DFT results

When ordered MgSe<sub>0.5</sub>Te<sub>0.5</sub> [No. 123] is calculated with rMS-RPBEl, the effective mass of electrons is 0.25 m_e.

We ran r2SCAN on Cu<sub>4</sub>Zn<sub>2</sub>Si<sub>2</sub>Se<sub>7</sub>S [No. 6] and found that its effective mass of electrons is 0.15 m_e.

We ran r²SCAN+D4+SOC on Cs<sub>2</sub>ZnF<sub>4</sub> [No. 139] and found that its effective mass of electrons is 0.46 m_e.

We ran PBEsol on Na<sub>2</sub>AgRhCl<sub>6</sub> [No. 146] and found that its effective mass of electrons is 3.66 m_e.

We ran r2SCAN on LiCa<sub>2</sub>AgBr<sub>6</sub> [No. 146] and found that its effective mass of electrons is 0.41 m_e.

We ran r²SCAN+D3(BJ) on CsNaZnS2 [C2/c] and found that its effective mass of electrons is 0.28 m_e.

When CuAgB<sub>2</sub>S<sub>4</sub> [No. 82] is calculated with TASK, the effective mass of electrons is 0.51 m_e.

When Bi<sub>2</sub>GeSb<sub>2</sub>Te<sub>7</sub> [No. 164] is calculated with r2SCAN, the effective mass of electrons is 0.19 m_e.

When CsCuC2 [P4/mmm] is calculated with HLE16, the effective mass of electrons is 0.65 m_e.

We ran MS1 on NaLaTi<sub>2</sub>O<sub>6</sub> [No. 146] (remark: doubtful) and found that its effective mass of electrons is 0.80 m_e.

When Cs<sub>3</sub>Ag<sub>3</sub>P<sub>2</sub> [No. 166] is calculated with r2SCAN (remark: doubtful), the effective mass of electrons is 0.35 m_e.

When Mg<sub>3</sub>Se<sub>2</sub>Te [No. 119] is calculated with SCAN, the effective mass of electrons is 0.22 m_e.